| Crystal | System | Method | Result |
|---|---|---|---|
| [Bi(NH3)5(H2O)2]³⁺ complex in water | distorted pentagonal bipyramidal, singlet | B3LYP-D4/C-PCM with no outer waters | shortest bond length from Bi to ammonia 2.399 Å; longest bond length from Bi to ammonia 2.546 Å; shortest Bi–OH2 bond length 2.813 Å; largest Bi–O_w bond distance 2.868 Å |
| [Bi(NH3)2(OH)(H2O)3]²⁺(aq) | roughly octahedral, singlet | B3LYP-D4/C-PCM with no outer waters | shortest bond length from Bi to ammonia 2.377 Å; longest bond length from Bi to ammonia 2.406 Å; Bi–OH distance 2.150 Å; shortest Bi–OH2 bond length 2.641 Å; largest Bi–O_w bond distance 2.763 Å |